Computed values

ZrCuSn2 (#129)
functional: r2SCAN
plasma energy: 4.5 eV
root mean square Fermi speed: 0.57 ×10⁶ m/s
states of both spins at Fermi level: 0.48 per eV per atom
electron phonon coupling lambda: 0.51
transport electron phonon coupling: 0.51
phonon energy below which half of the transport coupling lies: 13 meV

Ca2Pt3CuSi4 (P-4m2)
functional: PBEsol + SOC
plasma energy: 4.5 eV
root mean square Fermi speed: 0.59 ×10⁶ m/s
states of both spins at Fermi level: 0.38 per eV per atom
electron phonon coupling lambda: 0.52
transport electron phonon coupling: 0.55
phonon energy below which half of the transport coupling lies: 10 meV

ScPd6Sb (#123)
functional: r2SCAN
plasma energy: 3.3 eV
root mean square Fermi speed: 0.45 ×10⁶ m/s
coupling weighted logarithmic mean phonon energy: 9.1 meV
coupling weighted root mean square phonon energy: 12 meV
lambda times mean square phonon energy: 51 meV²
phonon energy below which half of lambda lies: 9.9 meV

PrAu3Al7 (#167)
functional: r2SCAN
plasma energy (a): 4.1 eV
plasma energy (c): 2.3 eV

Sr5Al9 (#166)
functional: r2SCAN
plasma energy (a): 3.8 eV
plasma energy (c): 1.4 eV

Ti4P3 (#220)
functional: r2SCAN
plasma energy: 3.1 eV
root mean square Fermi speed: 0.30 ×10⁶ m/s
coupling weighted logarithmic mean phonon energy: 24 meV
coupling weighted root mean square phonon energy: 27 meV
lambda times mean square phonon energy: 450 meV²
phonon energy below which half of lambda lies: 25 meV

Hf2GaC (#194)
functional: r2SCAN
plasma energy: 4.3 eV
root mean square Fermi speed: 0.66 ×10⁶ m/s
states of both spins at Fermi level: 0.26 per eV per atom
electron phonon coupling lambda: 0.29
transport electron phonon coupling: 0.34
phonon energy below which half of the transport coupling lies: 15 meV

Ba2Ga7Sn (P-4m2)
functional: PBEsol + SOC
plasma energy (a): 5.9 eV
plasma energy (c): 2.6 eV